a-InGaZnO (In:Ga:Zn = 10:1:1), O atom (bonded to 3 In; 3.26 Å from the defect) at interstitial H (charge -1; as a hydroxyl; nearest metals Ga at 2.4 Å, In at 2.8 Å, In at 3.0 Å, In at 3.1 Å and In at 3.1 Å) / LAK on r2SCAN geometries (remark: such values missed their lab check; a learned potential made the glass; metals trap two of the electrons, and in HSE06 such forms are almost never as stable as charge +1; includes a lasting rearrangement of the glass) / electric quadrupole coupling constant C_Q of the O-17 nucleus: 5.34 MHz
H-occupied O vacancy in amorphous In-Zn oxide with In:Zn = 1:3, EF = EC, with ½O₂ and ½H₂ as reference states / DFT-HSE06 (remark: a learned potential made the glass; not checked against measurements; some of its traps are shallow in r2SCAN, and may ionise in a larger cell) / σ(E_f) over sites, q = -1: 0.38 eV
the gas-phase reaction Sb(iBu)Cl2 → SbCl2 + iBu / ωB97M(2)//PBE0-D3(BJ) / bond dissociation enthalpy (BDE) at 298 K: 248.7 kJ/mol
bixbyite In₂O₃ (space group Ia-3, cubic), oxygen interstitial adjacent to titanium at the indium position (Oᵢ–Ti_In), charge 0, spin 1/2, on the In site with 6 O at a mean 2.19 Å, about C1 symmetry, nucleus: O with 1 Ti at 2.10 Å, 3 In at 2.12 to 2.23 Å and 1 O at 2.40 Å, 2.4 Å from the atom with the most spin / r2SCAN on HSE06 geometries (remark: this charge is never the stable one) / atomic spin population (Voronoi partitioning): 0.037 electrons
c-BN, aluminum at the boron position (Al_B), charge-neutral / r2SCAN + T-matrix and Boltzmann transport (remark: this method missed its lab check) / n_defect for a 10% reduction in κL at 300 K: 6.1e+18 cm⁻³ / n_defect for a 50% reduction in κL at 300 K: 1.3e+20 cm⁻³
Hf(NEt2)4 adsorbed on bare TiN(100), undissociated, 0.56 molecules/nm² / r2SCAN+rVV10 / Q_Bader(adsorbate), net: -0.17 e / work function shift upon adsorption: -0.35 eV
GaInZnO₄ (space group R3m, rhombohedral), beryllium at the zinc position (Be_Zn), ordered model, charge q = 0, n_def = 1×10²⁰ cm⁻³ / PBEsol (partly with r2SCAN force constants) + T-matrix and Boltzmann transport (remark: the same calculation in r2SCAN missed its lab check; the real, disordered material conducts heat much less well) / average phonon-defect scattering rate at 0.5 THz: 0.020 ns⁻¹ / average phonon-defect scattering rate at 1 THz: 0.24 ns⁻¹ / average phonon-defect scattering rate at 1.5 THz: 1.1 ns⁻¹ / average phonon-defect scattering rate at 2 THz: 2.7 ns⁻¹ / average phonon-defect scattering rate at 3 THz: 34 ns⁻¹ / average phonon-defect scattering rate at 4 THz: 49 ns⁻¹
Al₂O₃(0001) (α phase, clean surface), surface Al atom (bonded to 5 O; 1.5 Å below the adsorbate-free surface's top heavy atom; one of 2 alike) beside the adsorbed product of the step HfCl3* → HfCl2* + Cl* (earlier: HfCl4 dissociates at its bond to Cl), surface concentration Γ = 0.73 nm⁻² / r2SCAN on r2SCAN+rVV10 geometries (remark: the product may have lower forms) / Bader charge on Al in the ground state: 2.49 e / Bader atomic charge q(Al) in the core-hole final state, hole charge counted: 2.94 e / initial-state ΔBE(Al 2p3/2) range across like atoms (max − min): 0.25 eV
reaction Ir(acac)(CO)* → Ir(CO)* + acac* on Si-terminated IrSi(011) (axes b < a < c), acac: acetylacetonate / r2SCAN+rVV10//rev-vdW-DF2 (remark: this method puts whole depositions too far uphill) / ΔE of reaction with adsorbates at infinite separation: 0.29 eV
a-InGaZnO (In:Ga:Zn = 5:1:3), O atom (bonded to 2 In and 2 Zn at 1.98 to 2.24 Å), quenched sample no. 4, free of defects / r2SCAN with semicore states (remark: such values missed their lab check; a learned potential made the glass; the sign means little, as η is near 1) / electric quadrupole coupling constant C_Q of the O-17 nucleus: 1.55 MHz
Pd₃SrO₄ (space group Pm-3n, cubic), DFT-r2SCAN optimised crystal structure / LAK (remark: it has a gap, or nearly one, in some functional, so may be no metal) / average Fermi velocity: 1.97 ×10⁵ m/s
La on Si's site in a stack of amorphous SiO2 between Mo(110) electrodes with 1.8 more O per nm², 8.7 Å from the electrode's outer plane at interface 1, in the amorphous SiO2, at a site bonded to 4 O, 8.9×10¹³ per cm² / DFT-HSE06 (remark: one site in one model) / charge state adopted at the electrode's Fermi energy: -1 e / Bader charge transfer from defect to electrode, in electrons gained by the electrode: -0.46 / closest-neighbor bond length of the La atom, to O: 2.16 Å / net Bader charge of the La atom: 2.23 e